Simulation summary

| crystal | space group | functional | remark | DOS within ~0.2 eV of EF [states/eV per atom] | spin polarisation near the Fermi level [%] |
|---|---|---|---|---|---|
| NiAg | P4/mmm, #123 | RPBE | doubtful | 1.265 | -63.15 |